Calculated properties

compound  symmetry  case  functional  remark  result  lab value
CaMnFeSi2  I-4m2  Ge substituting for Si, 25% Ge  rev-vdW-DF2  -  D(E) averaged from about 0.4 eV below to about 0.4 eV above E_F 0.661 states/eV per atom; spin polarisation in the vicinity of the Fermi level -31.34 %; net spin magnetization integrated over the cell 6.005 μB; maximum site-projected spin moment 2.056 μB  -
Y5S6  C2/m, #12  -  r²SCAN  -  D(E) averaged from about 0.4 eV below to about 0.4 eV above E_F 0.349 states/eV per atom  -
gallium arsenide  P4_2/mnm, #136  -  WC  -  calculated bandgap energy 0.41 eV  GaAs (F-43m): band gap = 1.43 eV (bulk)
BiIn2NaI6  R3, #146  neutral In-site vacancy (site 1 of 2), 30-atom cell, chemical potentials of the pure elements  SevenNet-0 (machine-learned potential)  -  energy of formation 0.50 eV  -
rhombohedral double perovskite TaBiBa2O6  -  Ru incorporated on the Ta sublattice, substituted fraction x = 1/4  GGA-PBEsol  -  ΔE_sub 7.20 eV  -
CuRuYLa(110) surface  F-43m, #216  7.3 Å thick  r²SCAN+SOC  -  D(E) averaged from about 0.2 eV below to about 0.2 eV above E_F 0.703 states/eV per atom  -
Cr2LaSiGeC  P4mm, #99  -  mBEEF  doubtful: it includes the strain energy of another functional's geometry  ΔE_mix vs. P4/mmm LaCr2Si2C and P4/mmm LaCr2Ge2C 3.182 meV/atom  -
AlPt8  -  slab model of the (100) surface, ~8 Å thick ({110} of the parent cubic lattice), outermost Pt replaced by Cu  r²SCAN  -  calculated bandgap energy 0.00 eV  -
CdCsAs  P4/nmm, #129  -  GGA-PBEsol  without LO-TO splitting  top zone-centre optical mode 168 cm⁻¹  -
PbP2O6  P2_1/c, #14  neutral H in an interstitial position, 72-atom cell, chemical potentials of the pure elements  GGA-PBEsol  -  energy of formation 2.30 eV  -
Ba6Se3S2  C2, #5  -  SOGGA11  -  ΔE_mix vs. C2/m Ba6S5 and C2/m Ba6Se5 1.148 meV/atom  -
LiBaGaP2  C2/m  (100) surface, 21.6 Å film  HSE  -  average nearest-neighbor distance ⟨d_NN⟩ 2.549 Å; slab thickness between the outermost nuclei 20.22 Å; shortest interatomic distance 2.263 Å  -